DFT results

Al (space group Fm-3m), random substitution of aluminum by nickel, 12.0 per 100 lattice sites by GGA-PBEsol => typical Ni–Ni NN distance 3.04 angstrom, typical d_NN(Ni→Al) 2.59 angstrom, typical Al–Al NN distance 2.70 angstrom